Calculated properties

Calculations on thermal ALD of TiSi2 on Si-terminated C54-TiSi2(111) from Ti(N(CH3)2)3Cp, then SiH3N(CH3)2 (doses: 10 Pa for 2 s then 100 Pa for 10 s, with 5 s purges) with a mean-field microkinetic model on optB88-vdW//rev-vdW-DF2 (worse than guessing on published processes) (remark: this model missed its lab check; the model has no sink for the precursor's carbon, so any that stays limits growth; saturation is unsure, as dense layers rebuild the surface; no growth of TiSi2, with solid SiC favoured; that may be false, as this functional puts deposition too far uphill) yield a net Si GPC at 100 °C of 0.00 atoms/nm², a net Ti GPC at 100 °C of 0.00 atoms/nm², a net Si GPC at 200 °C of 0.00 atoms/nm², a net Ti GPC at 200 °C of 0.00 atoms/nm², a net Si GPC at 300 °C of 0.00 atoms/nm² and a net Ti GPC at 300 °C of 0.00 atoms/nm². Calculations on an O atom (bonded to 2 In, 1 Ga and 1 Zn at 2.02 to 2.34 Å) in amorphous multicomponent oxide with In, Ga and Zn cations in a mole ratio of 2:1:1 (pristine, quenched model 6) with r2SCAN meta-GGA (remark: such values missed their lab check; a learned potential made the glass) yield a NQCC C_Q for ¹⁷O of 2.51 MHz and an EFG asymmetry parameter η of 0.08.